First-principles data

Formula & Space group & Case & Functional & Nearest-neighbor Na-Al distance (charge state +1) [Å] \\
\hline
zinc-blende AlAs & F-43m & interstitial Na & DD-RSH-CAM & 2.64 \\